Relaxed structures from a DFT study of Sn on Si's site next to Zr on Si's site in SiO2 (P3221)

They can include metastable forms and reference structures, such as a clean host or a free molecule. Learned potentials proposed many of the starting structures, and made any amorphous part.

A periodic cell (O96Si46SnZr, charge +1, net moment 1 μB), relaxed in HSE06:
144
Lattice="-12.4556 4.3147 0 -2.4911 -12.9442 0 7.4733 4.3147 10.9336" pbc="T T T"
Si -6.127 -2.056 0.023
Si -1.161 -1.978 0.127
Si -8.627 2.307 0.057
O -12.171 -5.934 0.604
O -9.664 -2.135 0.625
O -4.713 -10.413 0.678
O -2.339 -6.191 0.686
O -7.308 -5.991 0.66
O -4.716 -1.761 0.733
O -7.219 2.536 0.81
O -12.229 2.675 0.87
O -12.272 -2.501 0.988
O -2.175 -11.076 1.076
O -9.754 -6.783 1.105
O -4.855 -6.843 1.074
O -7.158 -2.63 1.13
O -4.701 1.812 1.135
O -9.742 1.875 1.137
O -2.245 -2.518 1.19
Si -3.614 -10.893 1.763
Si -1.219 -6.583 1.777
Si -11.19 -6.488 1.765
Si -6.267 -6.54 1.777
Si -8.594 -2.408 1.812
Si -3.678 -2.239 1.87
Si -6.116 2.01 1.867
Si -11.128 2.121 1.916
O -1.512 0.593 2.335
O -6.822 -7.905 2.434
O -11.794 -7.849 2.367
O -1.622 -7.958 2.51
O -6.552 0.584 2.485
O -9.052 -3.716 2.62
O -4.221 -3.575 2.583
O 0.815 -3.578 2.561
O -8.537 -1.14 2.802
O -3.483 -9.786 2.938
O -11.044 -5.4 2.94
O -6.069 -5.433 2.926
O -1.047 -5.401 2.859
O -3.501 -1.067 2.966
O 1.538 -1.128 3.113
O -5.986 3.09 3.077
Si -7.574 -0.082 3.542
Si -2.439 0.009 3.515
Si -2.572 -8.642 3.629
Si -0.133 -4.318 3.636
Si -10.069 4.453 3.633
Si -7.564 -8.647 3.658
Si -10.068 -4.365 3.696
Si -5.146 -4.339 3.66
O -3.238 1.272 4.096
O -8.506 1.07 4.167
O -3.534 -7.522 4.274
O 1.401 1.21 4.324
O -8.508 -7.613 4.448
O -6.141 -3.311 4.403
O -1.088 -3.252 4.39
O -10.996 -3.232 4.361
O 0.796 -5.043 4.736
O -6.745 -0.786 4.733
O -1.519 -0.661 4.657
O -3.987 3.699 4.699
O -8.979 4.03 4.749
O -1.648 -9.251 4.807
O -9.196 -5.104 4.826
O -4.19 -5.032 4.76
Si -3.357 2.342 5.279
Si -3.682 -6.408 5.429
Si -1.132 -2.018 5.431
Si -8.656 -6.437 5.546
Si 1.28 -6.391 5.469
Si -6.277 -2.13 5.482
Si 1.38 2.334 5.482
Sn -8.456 2.38 5.548
O -1.963 2.643 6.031
O -4.833 -1.833 6.141
O 0.307 -1.827 6.132
O 2.838 2.559 6.134
O -7.232 -6.119 6.226
O -2.275 -6.144 6.167
O -9.763 -1.81 6.199
O -4.296 1.638 6.389
O -6.648 2.66 6.384
O -4.746 -6.913 6.531
O 0.211 -6.841 6.587
O -2.247 -2.291 6.577
O -7.305 -2.541 6.656
O 0.413 1.86 6.693
O -7.197 6.036 6.695
O 2.781 -2.499 6.895
Si -3.7 -2.13 7.231
Si -1.209 -6.579 7.297
Si -6.109 -6.544 7.298
Si -8.765 -2.387 7.325
Si 3.796 2.001 7.311
Si -1.053 2.155 7.273
Si 1.262 -2.247 7.366
O -6.986 0.394 7.848
O 3.195 -8.119 7.908
O 3.239 0.595 7.894
Zr -5.371 1.452 7.937
O -1.652 -7.937 8.041
O 0.747 -3.624 8.006
O -1.632 0.798 7.955
O -4.01 -3.436 8.102
O -4.09 5.088 8.11
O -3.726 -0.777 8.195
O -5.861 -5.322 8.321
O -1.109 -5.413 8.409
O -1.053 3.266 8.437
O 1.259 -1.064 8.468
O 3.875 3.07 8.524
O 3.713 -5.69 8.595
O -5.741 3.131 8.799
Si -2.618 0.108 9.005
Si 2.321 -8.71 9.137
Si 4.636 -4.488 9.114
Si -0.163 -4.329 9.128
Si -4.978 -4.244 9.119
Si 2.327 -0.021 9.085
Si -0.099 4.346 9.17
Si -4.915 4.425 9.315
O -3.681 1.279 9.582
O 1.426 -7.55 9.812
O 3.797 -3.322 9.826
O -5.971 -3.179 9.805
O -1.088 -3.203 9.824
O 1.5 1.149 9.804
O -1.019 5.456 9.882
O -5.909 5.478 9.98
O 3.291 -0.761 10.146
O -6.665 -0.659 10.149
O -1.844 -0.695 10.14
O -4.074 -4.958 10.244
O 0.792 -5.026 10.222
O 0.794 3.619 10.298
O 5.789 3.64 10.277
O -3.877 3.809 10.409
Si 1.325 -6.378 10.921
Si 3.712 -2.119 10.902
Si -6.121 -1.993 10.882
Si -1.245 -2.019 10.897
Si -3.644 2.31 10.931

A periodic cell (O96Si46SnZr), relaxed in HSE06:
144
Lattice="-12.4556 4.3147 0 -2.4911 -12.9442 0 7.4733 4.3147 10.9336" pbc="T T T"
Si -11.138 -2.116 0.057
Si -8.74 2.273 0.052
O -11.828 -5.967 0.483
O -6.863 -6.012 0.507
O -2.151 -6.074 0.608
O -4.732 -10.465 0.682
O -4.775 -1.816 0.714
O -12.261 2.515 0.71
O -7.309 2.549 0.738
O -9.724 -1.804 0.763
O -9.125 -6.978 1.142
O -7.242 -2.564 1.104
O -2.29 -2.514 1.096
O -4.774 1.859 1.06
O -4.537 -6.786 1.225
O -12.186 -2.574 1.194
O -9.796 1.804 1.18
O -2.254 -11.161 1.318
Si -1.196 -6.619 1.799
Si -6.021 -6.518 1.796
Si -3.7 -2.261 1.832
Si -11.258 1.963 1.845
Si -6.176 2.119 1.801
Si -3.733 -10.896 1.877
Zr -10.867 -6.745 1.938
Si -8.63 -2.254 1.858
O -1.739 -8.018 2.403
O 0.712 -3.78 2.418
O -6.586 -7.875 2.464
O -1.744 0.68 2.546
O -6.593 0.759 2.55
O -9.411 4.646 2.453
O -9.098 -3.596 2.615
O -4.142 -3.621 2.575
O -6.023 -5.384 2.946
O -8.439 -1.072 2.941
O -6.028 3.318 2.871
O -3.682 -9.717 2.981
O -1.117 -5.532 3.001
O -3.582 -1.111 2.96
O 1.187 -1.338 3.108
O -10.894 -5.397 3.322
Si -2.638 -8.65 3.592
Si -7.552 -8.544 3.572
Si -0.18 -4.374 3.631
Si -5.09 -4.301 3.69
Si 2.143 -0.171 3.677
Si -7.511 0.033 3.656
Si -2.647 -0.014 3.678
Si -9.945 -4.22 3.843
O -8.517 -7.414 4.233
O -3.48 -7.48 4.292
O -1.077 -3.211 4.298
O 1.289 1.028 4.335
O -6.016 -3.196 4.407
O -8.463 1.122 4.365
O -3.568 1.107 4.378
O -10.866 -3.089 4.494
O -1.68 -9.363 4.678
O -4.171 3.667 4.707
O -4.196 -5.021 4.824
O 0.771 -4.957 4.797
O -6.555 -0.657 4.757
O -1.688 -0.703 4.779
O -9.309 3.595 4.809
O -8.93 -4.869 4.924
Si -1.156 -2.072 5.444
Si 1.243 2.219 5.427
Si -3.704 2.306 5.447
Si -8.608 -6.354 5.466
Si -3.654 -6.396 5.463
Si -6.14 -2.021 5.508
Si -8.652 2.289 5.46
Si 1.318 -6.255 5.574
O 0.282 -1.821 6.142
O 2.68 2.44 6.118
O -7.228 2.726 6.078
O -7.182 -6.284 6.189
O -2.251 -6.103 6.192
O -2.302 2.559 6.195
O 2.697 -5.905 6.325
O -4.729 -1.813 6.262
O -4.691 -7.004 6.54
O -4.795 1.866 6.55
O -7.258 6.098 6.494
O 0.237 -6.802 6.64
O -2.206 -2.545 6.573
O 2.811 -2.54 6.616
O -7.27 -2.414 6.587
O 0.182 1.835 6.577
Si 3.781 2.039 7.225
Si -6.229 2.153 7.208
Si -6.096 -6.745 7.277
Si -1.199 -6.552 7.326
Si -3.611 -2.31 7.318
Si 1.362 -2.275 7.263
Si -1.23 2.086 7.306
Si -8.662 -2.174 7.354
O -6.868 0.784 7.765
O 0.922 -3.698 7.88
O 3.299 -7.885 7.985
O -4.049 -3.715 7.981
O -1.694 0.712 8.009
O 3.332 0.693 7.991
O -4.108 4.866 8.021
O -1.702 -7.897 8.052
O 3.927 3.235 8.301
O -5.914 -5.579 8.36
O -1.055 -5.379 8.424
O 1.481 -1.126 8.401
O -6.082 3.193 8.428
O -1.083 3.238 8.428
O -3.451 -1.182 8.468
O 3.963 -5.416 8.555
Si -5.08 -4.387 9.03
Si -0.017 -4.312 9.033
Si -7.686 0.211 9.03
Si 2.362 -8.635 9.062
Si 2.376 0.023 9.109
Si -5.094 4.248 9.141
Si -2.543 -0.038 9.162
Si -0.157 4.34 9.152
O -6.16 -3.289 9.485
O -0.845 -3.088 9.651
O 3.796 -3.002 9.691
O 1.417 -7.563 9.807
O 1.411 1.147 9.751
O -6.009 5.387 9.815
O -3.502 1.03 9.892
O -1.11 5.434 9.863
O 0.899 -5.007 10.161
O -6.646 -0.188 10.187
O 5.782 3.581 10.161
O -4.244 -4.979 10.288
O -1.538 -0.671 10.262
O 3.292 -0.564 10.308
O -4.191 3.535 10.265
O 0.773 3.638 10.27
Si -0.857 -2.014 10.846
Sn -6.138 -1.912 10.812
Si 1.318 -6.377 10.895
Si 3.842 -1.95 10.923
Si 6.26 2.24 10.911
Si 1.281 2.253 10.922

A periodic cell (O96Si46SnZr, charge +1, net moment 1 μB), relaxed in DD-r2SCAN (41.7% exact exchange):
144
Lattice="-12.2604 4.2471 0 -2.4521 -12.7414 0 7.3562 4.2471 10.7833" pbc="T T T"
Si -6.025 -2.002 0.022
Si -1.138 -1.953 0.098
Si -8.487 2.29 0.054
O -11.936 -5.834 0.541
O -4.624 -10.24 0.637
O -2.252 -6.093 0.627
O -7.147 -5.94 0.63
O -9.461 -2.059 0.584
O -4.596 -1.735 0.676
O -7.068 2.504 0.761
O -11.993 2.608 0.786
O -12.025 -2.459 1.019
O -2.119 -10.824 1.051
O -9.569 -6.683 1.138
O -4.72 -6.738 1.12
O -4.601 1.76 1.149
O -7.003 -2.577 1.16
O -2.166 -2.499 1.196
O -9.543 1.832 1.162
Si -3.555 -10.716 1.729
Si -1.186 -6.495 1.749
Si -11.022 -6.406 1.734
Si -6.15 -6.478 1.773
Si -8.453 -2.39 1.791
Si -3.605 -2.225 1.833
Si -6.022 1.951 1.842
Si -10.951 2.064 1.877
O -11.653 -7.757 2.293
O -1.487 0.568 2.273
O -1.62 -7.869 2.438
O -6.708 -7.84 2.397
O -6.498 0.535 2.416
O -8.951 -3.713 2.524
O -4.178 -3.553 2.509
O 0.774 -3.556 2.493
O -8.442 -1.177 2.829
O -3.465 -9.65 2.925
O -10.927 -5.35 2.927
O -6.008 -5.385 2.928
O -1.066 -5.348 2.856
O -3.452 -1.074 2.934
O 1.457 -1.127 3.075
O -5.917 2.996 3.069
Si -7.502 -0.078 3.503
Si -2.419 0.025 3.454
Si -7.473 -8.528 3.622
Si -2.563 -8.496 3.576
Si -9.952 -4.299 3.634
Si -5.099 -4.264 3.608
Si -0.166 -4.244 3.59
Si -9.96 4.385 3.571
O -3.218 1.292 3.995
O -8.408 1.094 4.087
O -3.509 -7.356 4.174
O 1.336 1.231 4.225
O -8.417 -7.465 4.345
O -6.078 -3.204 4.296
O -1.106 -3.153 4.296
O -10.849 -3.136 4.254
O -1.52 -0.594 4.624
O -4.158 -4.903 4.736
O 0.749 -4.92 4.715
O -6.673 -0.717 4.715
O -3.971 3.655 4.701
O -8.892 3.985 4.694
O -1.651 -9.061 4.768
O -9.088 -4.989 4.784
Si -3.306 2.303 5.218
Si -3.621 -6.278 5.35
Si 1.264 -6.269 5.392
Si -6.184 -2.068 5.407
Si -1.113 -1.952 5.356
Si 1.355 2.321 5.399
Si -8.528 -6.322 5.461
Sn -8.328 2.362 5.483
O -1.9 2.594 5.922
O -2.199 -6.041 6.036
O -4.736 -1.783 6.03
O 0.331 -1.79 6.019
O 2.819 2.519 6.01
O -7.093 -6.024 6.096
O -9.574 -1.781 6.085
O -6.512 2.628 6.246
O -4.172 1.555 6.337
O -4.633 -6.801 6.473
O 0.245 -6.746 6.527
O -2.184 -2.24 6.523
O -7.159 -2.518 6.594
O 0.438 1.834 6.626
O -7.066 5.929 6.623
O 2.751 -2.456 6.835
Si -3.644 -2.111 7.134
Si -6.019 -6.474 7.19
Si -1.189 -6.508 7.187
Si -8.624 -2.377 7.224
Si 3.727 1.945 7.201
Si -1.033 2.094 7.173
Si 1.233 -2.235 7.268
O -6.967 0.39 7.658
O 3.114 -8.03 7.77
O 3.149 0.55 7.754
O -1.609 0.733 7.815
Zr -5.289 1.337 7.84
O -1.665 -7.866 7.878
O 0.688 -3.609 7.859
O -3.983 -3.43 7.947
O -4.069 4.943 7.934
O -3.701 -0.79 8.126
O -1.131 -5.384 8.326
O -5.816 -5.294 8.252
O 1.196 -1.086 8.386
O 3.773 2.987 8.421
O -1.075 3.168 8.356
O 3.635 -5.643 8.504
O -5.683 3.012 8.685
Si -2.575 0.095 8.895
Si 2.245 -8.583 9.005
Si 4.519 -4.402 8.952
Si -0.206 -4.275 9
Si -4.943 -4.185 8.991
Si 2.248 -0.024 8.96
Si -0.133 4.272 9.038
Si -4.885 4.322 9.153
O -3.611 1.268 9.454
O 1.366 -7.411 9.644
O -5.915 -3.086 9.622
O 1.431 1.159 9.64
O 3.693 -3.256 9.676
O -1.12 -3.141 9.663
O -1.03 5.41 9.704
O -5.864 5.397 9.777
O -6.523 -0.574 9.942
O -1.808 -0.665 10.043
O 3.204 -0.721 10.039
O 0.744 -4.921 10.111
O -4.05 -4.841 10.14
O 0.758 3.6 10.185
O 5.665 3.599 10.151
O -3.848 3.771 10.263
Si -6.012 -1.906 10.691
Si 1.296 -6.269 10.768
Si 3.662 -2.071 10.758
Si -1.215 -1.992 10.761
Si -3.564 2.296 10.781

A periodic cell (O96Si46SnZr), relaxed in DD-r2SCAN (41.7% exact exchange):
144
Lattice="-12.2604 4.2471 0 -2.4521 -12.7414 0 7.3562 4.2471 10.7833" pbc="T T T"
Si -8.601 2.245 0.04
Si -10.963 -2.07 0.054
O -11.585 -5.874 0.51
O -6.716 -5.919 0.467
O -4.613 -10.302 0.639
O -2.085 -5.967 0.586
O -9.536 -1.779 0.712
O -4.657 -1.784 0.664
O -12.022 2.47 0.664
O -7.159 2.509 0.674
O -8.928 -6.883 1.13
O -7.087 -2.531 1.118
O -2.209 -2.479 1.116
O -4.657 1.828 1.084
O -4.433 -6.68 1.234
O -11.965 -2.539 1.209
O -9.603 1.756 1.192
O -2.178 -10.982 1.331
Si -1.172 -6.533 1.783
Si -5.92 -6.438 1.766
Si -8.49 -2.251 1.826
Si -3.632 -2.248 1.803
Si -11.068 1.908 1.819
Si -6.078 2.066 1.765
Si -3.661 -10.75 1.85
Zr -10.649 -6.678 1.958
O -1.739 -7.922 2.351
O -6.493 -7.792 2.399
O 0.682 -3.754 2.365
O -9.265 4.519 2.404
O -8.991 -3.597 2.53
O -4.101 -3.608 2.496
O -1.735 0.623 2.473
O -6.528 0.707 2.467
O -5.962 -5.336 2.929
O -8.336 -1.11 2.939
O -5.972 3.239 2.852
O -3.652 -9.603 2.971
O -1.119 -5.478 2.997
O -3.555 -1.134 2.953
O 1.147 -1.349 3.084
O -10.76 -5.343 3.343
Si -2.633 -8.515 3.548
Si -7.466 -8.407 3.512
Si -0.205 -4.301 3.587
Si -5.04 -4.235 3.632
Si 2.084 -0.173 3.627
Si -7.429 0.028 3.599
Si -2.634 -0.015 3.624
Si -9.819 -4.148 3.79
O -8.427 -7.256 4.118
O -3.473 -7.336 4.208
O -1.096 -3.125 4.206
O 1.247 1.048 4.234
O -5.946 -3.104 4.302
O -8.371 1.138 4.258
O -3.543 1.13 4.269
O -10.711 -2.983 4.387
O -1.686 -9.179 4.657
O -1.689 -0.654 4.749
O -6.478 -0.601 4.721
O -4.147 3.65 4.676
O -4.155 -4.908 4.786
O 0.734 -4.827 4.773
O -9.194 3.572 4.784
O -8.801 -4.748 4.879
Si -3.588 -6.273 5.39
Si -8.464 -6.231 5.374
Si -6.031 -1.965 5.426
Si -1.134 -2.02 5.369
Si 1.229 2.198 5.352
Si -8.515 2.266 5.381
Si -3.644 2.291 5.366
Si 1.314 -6.123 5.502
O -7.02 -6.202 6.035
O 0.313 -1.792 6.025
O 2.668 2.402 6.01
O -7.08 2.668 5.96
O -2.164 -6.005 6.06
O -4.607 -1.779 6.131
O -2.228 2.521 6.064
O -9.554 -1.554 6.208
O -7.104 6.004 6.427
O -4.567 -6.875 6.507
O -2.13 -2.514 6.52
O -7.106 -2.38 6.532
O -4.681 1.828 6.493
O 0.212 1.781 6.513
O 0.281 -6.695 6.585
O 2.802 -2.511 6.552
Si 3.733 1.983 7.125
Si -6.124 2.092 7.107
Si -5.999 -6.656 7.173
Si -1.167 -6.473 7.22
Si -3.549 -2.304 7.216
Si 1.348 -2.265 7.161
Si -1.21 2.02 7.196
Si -8.506 -2.155 7.259
O -6.772 0.732 7.637
O 0.886 -3.684 7.738
O 3.232 -7.793 7.842
O -4.023 -3.709 7.822
O 3.268 0.635 7.847
O -1.701 -7.817 7.895
O -1.71 0.651 7.853
O -4.072 4.752 7.871
O 3.848 3.144 8.224
O -5.896 -5.51 8.272
O -1.064 -5.335 8.341
O 1.434 -1.147 8.313
O -6.02 3.109 8.336
O -1.094 3.136 8.338
O -3.431 -1.219 8.395
O 3.887 -5.36 8.474
Si 2.303 -8.495 8.939
Si -5.043 -4.322 8.899
Si -0.046 -4.245 8.906
Si -7.577 0.202 8.914
Si -2.536 -0.05 9.035
Si 2.32 0.013 8.981
Si -5.045 4.181 9.01
Si -0.183 4.26 9.015
O -6.064 -3.186 9.343
O -0.856 -3.001 9.472
O 3.726 -2.933 9.546
O 1.368 -7.4 9.633
O 1.371 1.153 9.585
O -5.943 5.341 9.638
O -3.483 1.035 9.724
O -1.125 5.369 9.685
O 0.858 -4.882 10.062
O -1.524 -0.624 10.143
O -6.542 -0.161 10.068
O 5.671 3.571 10.064
O -4.214 -4.884 10.159
O 3.231 -0.527 10.188
O -4.153 3.512 10.152
O 0.741 3.609 10.15
Si 1.309 -6.253 10.747
Si -0.829 -1.962 10.682
Sn -5.999 -1.855 10.692
Si 3.795 -1.902 10.778
Si 1.272 2.232 10.767
Si 6.174 2.226 10.76

A periodic cell (O96Si46SnZr, charge +1, net moment 1 μB), relaxed in r2SCAN:
144
Lattice="-12.2978 4.2601 0 -2.4596 -12.7802 0 7.3787 4.2601 10.8319" pbc="T T T"
Si -6.044 -2 0.017
Si -1.134 -1.923 0.101
Si -8.509 2.3 0.05
O -11.947 -5.867 0.53
O -4.613 -10.267 0.619
O -2.225 -6.099 0.61
O -7.133 -5.952 0.607
O -9.469 -2.006 0.556
O -4.591 -1.736 0.657
O -7.066 2.521 0.741
O -12 2.638 0.777
O -2.098 -10.888 1.087
O -12.029 -2.478 1.057
O -4.698 -6.771 1.158
O -9.563 -6.71 1.173
O -7.013 -2.586 1.179
O -2.148 -2.513 1.212
O -9.547 1.81 1.183
O -4.591 1.758 1.175
Si -3.561 -10.768 1.74
Si -11.044 -6.447 1.748
Si -6.159 -6.511 1.779
Si -1.18 -6.526 1.764
Si -8.486 -2.387 1.791
Si -3.612 -2.248 1.836
Si -6.037 1.947 1.85
Si -10.973 2.059 1.889
O -11.668 -7.825 2.296
O -1.495 0.536 2.274
O -6.733 -7.897 2.377
O -1.627 -7.924 2.428
O -6.521 0.511 2.411
O -9.01 -3.738 2.488
O -4.19 -3.603 2.489
O 0.771 -3.597 2.477
O -1.09 -5.384 2.901
O -8.491 -1.191 2.872
O -3.497 -9.698 2.957
O -10.988 -5.389 2.964
O -6.052 -5.425 2.966
O -3.487 -1.101 2.969
O 1.461 -1.156 3.118
O -5.958 2.989 3.105
Si -7.534 -0.073 3.529
Si -2.446 0.019 3.473
Si -7.509 -8.551 3.632
Si -2.579 -8.527 3.593
Si -10.001 -4.305 3.639
Si -5.125 -4.281 3.62
Si -0.174 -4.255 3.609
Si -9.975 4.381 3.601
O -3.258 1.315 3.973
O -8.455 1.12 4.092
O -3.535 -7.367 4.178
O -10.913 -3.125 4.248
O 1.341 1.236 4.234
O -8.466 -7.465 4.335
O -6.117 -3.193 4.283
O -1.128 -3.139 4.293
O -1.547 -0.565 4.683
O -3.987 3.696 4.736
O -1.656 -9.073 4.805
O -9.11 -4.963 4.81
O -4.176 -4.893 4.778
O 0.754 -4.9 4.762
O -6.691 -0.688 4.764
O -8.896 4.02 4.752
Si -3.32 2.317 5.224
Si -3.621 -6.286 5.376
Si 1.278 -6.274 5.416
Si -6.189 -2.066 5.429
Si -1.11 -1.948 5.386
Si 1.367 2.329 5.426
Si -8.546 -6.318 5.473
Sn -8.301 2.373 5.539
O -1.9 2.602 5.934
O -2.173 -6.04 6.042
O -4.711 -1.791 6.022
O 0.364 -1.782 6.023
O 2.845 2.545 6.037
O -7.084 -6.024 6.087
O -9.567 -1.782 6.083
O -4.188 1.534 6.344
O -6.473 2.65 6.332
O -4.615 -6.829 6.528
O 0.278 -6.769 6.583
O -7.145 -2.54 6.644
O -2.156 -2.276 6.585
O 0.451 1.82 6.666
O -7.059 5.956 6.665
O 2.789 -2.51 6.886
Si -6.036 -6.509 7.214
Si -1.182 -6.533 7.22
Si -3.645 -2.145 7.167
Si 3.752 1.95 7.241
Si -1.038 2.083 7.203
Si -8.636 -2.392 7.252
Si 1.251 -2.256 7.292
O -6.996 0.355 7.679
O 3.127 -8.075 7.789
O 3.174 0.533 7.783
O -1.622 0.701 7.83
O -1.674 -7.918 7.883
O 0.681 -3.645 7.867
O -4.009 -3.495 7.948
Zr -5.345 1.368 7.852
O -4.104 4.914 7.918
O -3.725 -0.834 8.191
O -5.873 -5.349 8.327
O -1.155 -5.42 8.394
O 1.198 -1.107 8.432
O -1.101 3.159 8.405
O 3.779 2.985 8.488
O 3.626 -5.674 8.556
O -5.792 3.046 8.737
Si -2.598 0.089 8.938
Si 2.245 -8.594 9.05
Si 4.521 -4.422 9.004
Si -0.218 -4.282 9.042
Si -4.98 -4.211 9.031
Si 2.252 -0.023 9.003
Si -0.144 4.283 9.069
Si -4.941 4.359 9.173
O -3.64 1.288 9.482
O -5.961 -3.086 9.638
O 1.338 -7.405 9.658
O 3.684 -3.247 9.703
O -1.15 -3.128 9.682
O 1.408 1.176 9.659
O -1.056 5.441 9.716
O -5.902 5.481 9.773
O -6.559 -0.559 10.025
O 3.213 -0.691 10.118
O -1.813 -0.63 10.122
O 0.744 -4.896 10.183
O -4.074 -4.833 10.21
O 0.759 3.638 10.242
O 5.677 3.673 10.236
O -3.908 3.804 10.305
Si -6.027 -1.917 10.746
Si 1.302 -6.272 10.816
Si 3.685 -2.066 10.813
Si -1.209 -1.984 10.813
Si -3.578 2.321 10.826

A periodic cell (O96Si46SnZr), relaxed in r2SCAN:
144
Lattice="-12.2978 4.2601 0 -2.4596 -12.7802 0 7.3787 4.2601 10.8319" pbc="T T T"
Si -10.991 -2.06 0.043
Si -8.615 2.262 0.036
O -11.599 -5.865 0.492
O -6.728 -5.934 0.458
O -4.59 -10.321 0.622
O -2.077 -5.971 0.581
O -4.641 -1.775 0.644
O -12.024 2.488 0.648
O -7.145 2.527 0.647
O -9.538 -1.773 0.683
O -8.948 -6.924 1.142
O -7.08 -2.549 1.144
O -2.184 -2.493 1.146
O -4.634 1.826 1.125
O -11.98 -2.549 1.224
O -9.598 1.748 1.215
O -4.434 -6.718 1.25
O -2.154 -11.058 1.375
Si -1.168 -6.557 1.792
Si -5.941 -6.474 1.774
Si -8.512 -2.271 1.827
Si -3.635 -2.266 1.811
Si -11.084 1.91 1.828
Si -6.088 2.06 1.775
Si -3.663 -10.799 1.863
Zr -10.685 -6.696 1.967
O -1.737 -7.968 2.351
O -6.515 -7.851 2.397
O 0.69 -3.782 2.364
O -6.556 0.675 2.448
O -9.282 4.512 2.4
O -4.117 -3.653 2.478
O -9.032 -3.641 2.506
O -1.756 0.597 2.465
O -6.015 3.226 2.895
O -3.672 -9.652 3.005
O -1.133 -5.505 3.03
O -6.004 -5.374 2.96
O -3.593 -1.161 2.993
O -8.39 -1.135 2.973
O 1.145 -1.359 3.112
O -10.838 -5.36 3.372
Si -7.501 -8.438 3.536
Si -2.646 -8.54 3.569
Si -5.067 -4.251 3.642
Si -0.213 -4.306 3.605
Si 2.094 -0.166 3.646
Si -7.469 0.026 3.609
Si -2.662 -0.018 3.645
Si -9.873 -4.155 3.795
O -8.472 -7.264 4.126
O -3.508 -7.343 4.206
O -1.126 -3.115 4.2
O 1.245 1.074 4.236
O -8.423 1.16 4.247
O -5.988 -3.099 4.289
O -3.588 1.145 4.272
O -10.768 -2.958 4.364
O -1.691 -9.175 4.709
O -4.165 3.685 4.728
O -4.171 -4.896 4.824
O 0.731 -4.802 4.823
O -6.508 -0.576 4.76
O -1.705 -0.629 4.797
O -9.215 3.615 4.829
O -8.846 -4.735 4.909
Si -3.594 -6.282 5.414
Si -8.484 -6.231 5.398
Si -6.047 -1.964 5.442
Si -1.139 -2.019 5.395
Si 1.248 2.218 5.382
Si -8.534 2.281 5.403
Si -3.65 2.302 5.398
Si 1.324 -6.126 5.521
O -7.011 -6.184 6.031
O 0.329 -1.788 6.035
O 2.71 2.429 6.025
O -7.074 2.67 5.971
O -2.145 -6.013 6.066
O -4.598 -1.774 6.127
O -2.202 2.53 6.066
O -9.554 -1.549 6.21
O -7.09 6.021 6.49
O -4.558 -6.901 6.557
O 0.31 -6.728 6.627
O -2.117 -2.543 6.569
O 2.829 -2.529 6.594
O -7.101 -2.407 6.578
O -4.663 1.821 6.56
O 0.248 1.772 6.569
Si -6.135 2.082 7.148
Si -6.017 -6.679 7.198
Si -1.162 -6.506 7.249
Si -3.562 -2.323 7.244
Si 1.354 -2.281 7.193
Si -1.202 2.011 7.227
Si 3.757 1.984 7.168
Si -8.524 -2.174 7.289
O -6.788 0.7 7.662
O -4.052 -3.746 7.836
O 0.888 -3.719 7.763
O -1.704 -7.875 7.902
O 3.237 -7.843 7.856
O -1.714 0.619 7.864
O 3.282 0.608 7.863
O -4.107 4.742 7.864
O -5.94 -5.552 8.341
O 3.84 3.135 8.3
O -1.082 -5.374 8.4
O -3.467 -1.238 8.447
O 1.418 -1.162 8.366
O -6.067 3.101 8.398
O -1.118 3.126 8.396
O 3.881 -5.395 8.531
Si -5.076 -4.339 8.943
Si 2.302 -8.516 8.988
Si -0.058 -4.259 8.951
Si 2.32 0.014 9.021
Si -7.61 0.197 8.959
Si -5.076 4.199 9.043
Si -2.557 -0.052 9.072
Si -0.191 4.271 9.051
O -6.125 -3.196 9.365
O -0.889 -2.996 9.491
O 3.717 -2.929 9.571
O 1.359 1.173 9.608
O 1.354 -7.398 9.661
O -3.518 1.059 9.735
O -5.982 5.382 9.657
O -1.145 5.404 9.7
O 0.855 -4.864 10.14
O -6.572 -0.134 10.145
O 5.692 3.619 10.141
O -4.229 -4.871 10.224
O -1.539 -0.603 10.208
O -4.163 3.56 10.207
O 0.741 3.647 10.216
O 3.239 -0.505 10.253
Si -0.839 -1.965 10.728
Sn -6.021 -1.862 10.745
Si 1.325 -6.256 10.803
Si 3.807 -1.902 10.828
Si 1.285 2.25 10.815
Si 6.205 2.248 10.812
